DFT results

KAg3Mn(CN)6 (P312) was studied in r²SCAN, where its VB1–VB2 splitting in the spin channel of the VBM equals 0.00 eV.
La5YMg2 (I4/mmm) was studied in r²SCAN, where its ratio of absorption cross-section to particle volume for a small sphere suspended in water at wavelengths of 400 to 700 nm equals 17 μm²/μm³ and its ratio of absorption cross-section to particle volume for a small sphere suspended in water at wavelengths of 700 to 1350 nm equals 4.2 μm²/μm³.